{"compound": "IrPtSi", "space_group": "No. 216", "method": "HISS", "electronic density of states near the Fermi level (within about 0.4 eV) [states/eV per atom]": 0.208}